DFT results

Q: What does r²SCAN+rVV10 give for a short-circuited Cr(001)/PbTiO3(001)/Cr(001) capacitor with a tetragonal P4mm film (16 cation planes thick, ending in TiO2 below and PbO above, bcc Cr strained to fit the film, abrupt single-domain model, polarized toward the top interface, planes counted from the interface that the polarization points away from) (remark: not checked against measurements)?
A: The out-of-plane polar cation-anion offset in cation plane 7 is 0.32 Å, the out-of-plane polar cation-anion offset in cation plane 8 is 0.43 Å, the out-of-plane polar cation-anion offset in cation plane 9 is 0.32 Å, the out-of-plane polar cation-anion offset in cation plane 10 is 0.43 Å, the out-of-plane polar cation-anion offset in cation plane 11 is 0.32 Å and the out-of-plane polar cation-anion offset in cation plane 12 is 0.43 Å.